{"compound": "sapphire (Al2O3)", "system": "interstitial Ag atom, net spin moment: 2 μB for charge +3, 1 μB for charge +2", "method": "DD-r²SCAN", "remark": "the same atoms are lower as another defect", "mass-weighted displacement ΔQ between the charge states (+3/+2) [amu^½ Å]": 1.37, "largest displacement of an atom between the charge states (+3/+2) [Å]": 0.14}
{"compound": "gallium nitride (GaN)", "system": "N–In defect pair (N_i–In_Ga), N↑ − N↓ equivalent to 2 μB at q = +1 and 1 μB at q = 0, higher-lying local minimum at q = 0", "method": "HSE06", "remark": "the pair isn't bound at some charges", "mass-weighted displacement ΔQ between the charge states (+1/0) [amu^½ Å]": 3.42, "largest displacement of an atom between the charge states (+1/0) [Å]": 0.46}
{"compound": "beta-Ga2O3", "space_group": "C2/m", "system": "C on O's site next to a vacancy of O, on the O site with 4 Ga neighbours at a mean 2.01 Å and the O site with 3 Ga neighbours at a mean 1.87 Å, net spin 1 μB at charge -1 and 0 μB at charge -2, in a metastable form at charge -1", "method": "HISS", "remark": "one charge is never the lowest (negative U)", "mass-weighted displacement ΔQ between the charge states (-1/-2) [amu^½ Å]": 2.48, "largest displacement of an atom between the charge states (-1/-2) [Å]": 0.17}
{"compound": "4H-SiC", "space_group": "P6_3mc, No. 186", "system": "C–Mg defect pair (C_i–Mg_Si), Si(k) site, total magnetization 1 μ_B (q = -1) and 0 μ_B (q = -2)", "method": "r2SCAN", "mass-weighted displacement ΔQ between the charge states (-1/-2) [amu^½ Å]": 0.84, "largest displacement of an atom between the charge states (-1/-2) [Å]": 0.08}